Simulation summary

[r2SCAN] orthorhombic Cu1 Ni1 Pt5 [Amm2]: maximum on-site magnetic moment = 1.00 Bohr magnetons, saturation magnetization = 0.16 T, abs(P(E_F)) = 19 %, FM stabilisation energy against the most favourable competing order = 1 meV per magnetic atom
[PBE] monoclinic La2 O6 Pt1 Zn1 [P2_1/c]: ρ_calc = 8.10 g cm⁻³, formation energy with respect to competing phases = 1 meV per atom, cohesive energy (E_coh) = 5.58 eV/atom
[r2SCAN] monoclinic Ag1 Cd2 F6 [C2/m]: maximum on-site magnetic moment = 0.58 Bohr magnetons, saturation magnetization = 0.00 T, FM stabilisation energy against the most favourable competing order = -3 meV per magnetic atom
[PBE] rhombohedral C2 Hf1 Y1 [R-3m]: formation energy from the elements = -0.4 eV/atom